formula	space group	system	method	bulk modulus [GPa]	observed
tetragonal CaPt₂GaSi	P4/nmm	-	MACE-MPA-0 (machine-learned potential)	98	-
WCu5	P-62m	-	PET-OMat-S (machine-learned potential)	159	-
ZrFeCoIn	F-43m	-	GGA-PBEsol	176	-
tetragonal MoAu₈	I4/mmm	-	SevenNet-0 (machine-learned potential)	141	-
rhombohedral ordered Ga₀.₇₅Al₀.₂₅P₀.₆₂₅Sb₀.₃₇₅	R3m	-	PET-OMAD-S (machine-learned potential)	65	-
monoclinic Se₂Cl	C2/m	-	vdW-DF3-opt1	26	-
orthorhombic Fe₇Pt	Pmmm	-	HSE06	155	-
rhombohedral Al₇P₅As₂	R3m	-	MACE-MPA-0 (machine-learned potential)	92	-
tetragonal Nb₂Co₃NiSi₄	P4̄m2	-	LDA	231	-
monoclinic Zr₄FePdP₂	Pm	-	PET-OMat-S (machine-learned potential)	138	-
monoclinic HfVSe₂Te₂	Cm	-	r2SCAN+D3(BJ)	32	-
monoclinic Rh₃MnAs₄	Pm	-	MACE-MPA-0 (machine-learned potential)	118	-
monoclinic Cu₂CdGeS₂Se₂	C2	-	MACE-MPA-0 (machine-learned potential)	59	-
wurtzite cadmium(II) oxide	-	input structure: wurtzite (B4)	LDA	113	CdO (Fm-3m): bulk modulus 140 GPa
ZrVS3Se	Pm	-	r2SCAN+rVV10	36	-
monoclinic In₂AlP₂As	Cm	in the In₂GaP₂As lattice	GGA-PBEsol	69	-
tetragonal CuGaCl₄	I4̄	-	WC	10	-
trigonal CuInNiSn₂	P3m1	-	MACE-MPA-0 (machine-learned potential)	68	-
infinite-layer SrCuO₂	-	-	PET-OMat-S (machine-learned potential)	109	-
tetragonal Be₄HgTe₅	I4̄m2	-	GGA-PBEsol	56	-
hexagonal YRu₂Zn₃	P6/mmm	-	r²SCAN	137	-
MnIrCoSn	F-43m	-	GGA-PBEsol	207	-
orthorhombic ordered Ta₀.₇₅Nb₀.₂₅N	Imm2	-	PET-OMat-S (machine-learned potential)	337	-
RuTi3Al4	P4/mmm	on the lattice of RuCu3Al4	HSE06	237	-